At the PW91 level, BaPbSn2Se6 (P4/mmm, no. 123) (remark: doubtful) shows a density of states within about 0.2 eV of the Fermi energy of 0.411 states/eV per atom. According to LAK, CdIn2GeO6 (P-6m2) (at 15 GPa) has a density of states within about 0.2 eV of the Fermi energy of 0.066 states/eV per atom. According to DFT-LDA, B2 ZrRu (Pm-3m) has a density of states within about 0.2 eV of the Fermi energy of 0.306 states/eV per atom. At the GGA-PBEsol level, Pt3Ge (C2/m, no. 12) (remark: doubtful) shows a density of states within about 0.2 eV of the Fermi energy of 0.233 states/eV per atom.